Simulation summary

Fm-3m Pt(110) on F-43m BeS(110) by r2SCAN+rVV10 with HSE06 band edges (remark: this method failed a lab check: a barrier's change between two metals on one substrate) -> electron barrier 2.12 eV, hole barrier 1.96 eV
hexagonal carbon (0001)/antifluorite potassium telluride (111) Schottky contact by r2SCAN+rVV10 with HSE06 band edges (remark: this method failed a lab check: a barrier's change between two metals on one substrate) -> electron barrier 2.51 eV, hole barrier 0.274 eV
P63/mmc Zr(0001) on Fm-3m Li3Sb(111) by r2SCAN+rVV10 with HSE06 band edges (remark: this method failed a lab check: a barrier's change between two metals on one substrate) -> electron barrier 0.292 eV, hole barrier 0.737 eV
body-centered cubic tungsten (110)/cubic boron arsenide (111)B Schottky contact, coincidence cell 2 by r2SCAN+rVV10 with HSE06 band edges (remark: this method failed a lab check: a barrier's change between two metals on one substrate) -> electron barrier 1.41 eV, hole barrier 0.348 eV
Cu on BP(110) by r2SCAN with HSE06 band edges (remark: this method failed a lab check: a barrier's change between two contacts on one III–V crystal; this method failed a lab check: a barrier's change between two nitrides or other such compounds on Si or Ge) -> electron barrier 1.26 eV, hole barrier 0.685 eV
cubic niobium-germanium (100)/anti-K2NiF4-type Ca₄P₂O (001) Schottky contact by r2SCAN+rVV10 with HSE06 band edges (remark: this method failed a lab check: a barrier's change between two metals on one substrate) -> electron barrier 0.285 eV, hole barrier 1.75 eV
tetragonal dimolybdenum nitride (001)/titanium dioxide (100) [P4₂/mnm] Schottky contact by r2SCAN+rVV10 with HSE06 band edges (remark: this method failed a lab check: a barrier's change between two metals on one substrate) -> electron barrier 0.478 eV, hole barrier 2.90 eV
Fd-3m LaRu2(100) on Fm-3m NaCl(100) by r2SCAN+rVV10 with HSE06 band edges (remark: this method failed a lab check: a barrier's change between two metals on one substrate) -> electron barrier 1.34 eV, hole barrier 5.34 eV